orthorhombic ordered Ba<sub>3</sub>Sr<sub>0.5</sub>Ca<sub>1.5</sub>Mg (Imm2, orthorhombic) was studied in GGA-PBEsol, where its mean distance from Mg to its 8 nearest neighbours equals 3.802 Å.